First-principles data

At the DD-RSH-CAM level, KCsTeF₆ (P312) (strained +2.4% in shear between [0001] and [11-20]) shows a computed band gap of 8.45 eV.

At the PBE0 level, lithium silver indium selenide (LiAgIn₂Se₄) (I-4) (-1% biaxial strain parallel to (100)) shows a computed band gap of 2.44 eV.

At the r2SCAN level, Cu₂C₂N₂SeS (Pm) shows a computed band gap of 2.22 eV.

At the LDA level, CaYZn₂Ga₂ intermetallic (P-3m1) (+1% biaxial strain parallel to (0001)) shows a computed band gap of 0.00 eV.

According to r2SCAN, In3AlP2Sb2 (P3m1) (+0.5% biaxial strain in the (10-10) plane) has a computed band gap of 0.00 eV.

At the HSE06 level, Hf₃NiRh₂ intermetallic (P4/mmm) shows a computed band gap of 0.00 eV.

At the r2SCAN level, calcium nickel bromide (CaNiBr₆) (R-3) shows a computed band gap of 0.48 eV.

At the r2SCAN+rVV10 level, GeSb₄S₇ (P-3m1) shows a computed band gap of 0.55 eV.

According to RS-DDH, NaIBr6 (P-1) has a computed band gap of 2.67 eV.

At the DD-RSH-CAM level, alpha-CO (P213) shows a computed band gap of 13.00 eV.

At the TASK level, Sn₂SeSO₁₀ (C2) (pressure: 1.5 GPa) shows a computed band gap of 3.93 eV.

At the DD-RSH-CAM level, MgC2 (P42/mnm) (-0.8% biaxial strain in the (001) plane) shows a computed band gap of 4.74 eV.

At the PBEsol level, W₂Hf₃C₂N₃ (R3m) shows a computed band gap of 0.00 eV.

At the HSE06+D3(BJ) level, PbH₃BrClF (Pnma) (pressure: 1 GPa) shows a computed band gap of 4.01 eV.

According to rSCAN, C₄H₄Cl₂ (P-1) (pressure: 1.5 GPa) has a computed band gap of 2.63 eV.

According to HSE06@PBE, Ga₈Se₅S₃ (P3m1) (+2% biaxial strain in (0001), no Poisson relaxation) has a computed band gap of 1.56 eV.

At the r2SCAN level, strontium palladium nickel silicide (SrPdNiSi₅) (Imm2) shows a computed band gap of 0.00 eV.

According to SG4, yttrium rhenium platinum silicide (Y₂RePt₃Si₄) (P-4m2) has a computed band gap of 0.00 eV.

At the HSE06 level, TiRb₂BrCl₅ (I4mm) (ε_[110] = +2.25%, uniaxial) shows a computed band gap of 3.12 eV.

According to r2SCAN0, strontium bromide (R-3m) has a computed band gap of 6.50 eV.

According to rev-vdW-DF2, lead selenide (Pb₂Se₃) (R-3c) (-1% biaxial strain parallel to (0001)) has a computed band gap of 0.00 eV.

According to SCAN, tungsten molybdenum telluride (W₂MoTe₆) (C2/m) has a computed band gap of 0.00 eV.

According to r2SCAN, Nb₄W₅ intermetallic (C2/m) has a computed band gap of 0.00 eV.

According to HSE06, Ru7Co (Fm-3m) (+1.6% biaxial strain in the (001) plane) has a computed band gap of 0.00 eV.

At the HISS level, calcium zinc oxide (Ca₃ZnO) (Pm-3m) (+2% biaxial strain in (110), no Poisson relaxation) shows a computed band gap of 0.00 eV.

According to r2SCAN+D3(BJ), C₃H₁₂GaN (R3m) has a computed band gap of 6.03 eV.

According to HSEsol, Pb₃Sb₂O₈ (C2/m) has a computed band gap of 2.94 eV.

At the PBEsol level, chromium tungsten boride (CrWB₈) (Pmn2₁) shows a computed band gap of 0.00 eV.

According to HSE06, Cu₃Mg₂SbO₆ (R-3c) has a computed band gap of 2.50 eV.

According to optB88-vdW, zinc nitride (ZnN) (F-43m) (at the lattice parameters of CoN) has a computed band gap of 0.00 eV.

According to HSE06+D3(BJ), C₁₁H₁₇NO₃ (P1) (ε_[001] = -1.5%, uniaxial) has a computed band gap of 5.65 eV.

At the DD-r2SCANH level, Si (C2/m) shows a computed band gap of 0.80 eV. When Si (Fd-3m) is measured, the band gap is 1.17 eV (0 K).